DFT results

* rhombohedral In2Ga2S3Se in #160: r2SCAN (remark: doubtful: it includes the strain energy of another functional's geometry) heat of formation -0.71 eV per atom
* Ta2AlCo5 in C222: PET-OMat-S (machine-learned potential) bulk modulus K 202 GPa
* tetragonal CoPd3 in #123, -1% equibiaxial strain in (001): CHGNet 0.3.0 (machine-learned potential) lowest zone-center optical phonon frequency (negative if imaginary) 63.45 1/cm
* tetragonal PbHg2ZnTe4 in #115: PET-OMat-S (machine-learned potential) lowest zone-center optical phonon frequency (negative if imaginary) 10.35 1/cm
* NbMo2 in P4/mmm: PBEsol (ρλ)_c 7.548 10⁻¹⁶ Ω m², ν (Hill average) 0.322, longitudinal acoustic velocity (polycrystalline average) 6.208 km/s, aggregate shear-wave velocity VS 3.183 km/s, Debye characteristic temperature from elastic data 421.5 K
* HfZrO4 in I-4m2, -0.75% biaxial strain in the (001) plane: r2SCAN lattice strain Δd/d0 of the (001) planes 0.956 %
* monoclinic Ba2Cu2HfSe3S2 in #12: HISS electron band mass 0.42 m_e
* tetragonal Mn2GaSi in #123: PBEsol bulk modulus K 173 GPa